Simulation summary

According to PBEsol+SOC, the AuCrTe2(11-20) surface (R-3m, No. 166) (t_film = 3.9 Å) has a total magnetic moment per atom of 0.75 μB per atom.